First-principles data

When the (101) surface of Ag2MgTe2 (space group P42/nmc) is calculated with r2SCAN+rVV10 (remark: perhaps lowered by a distortion), the E$_{surf}$ is 0.33 J m⁻². When the Ca$_{2}$MgSiF$_{2}$(10-11) surface (space group P6$_{3}$/mmc, #194) is calculated with r²SCAN, the E$_{surf}$ is 0.74 J m⁻².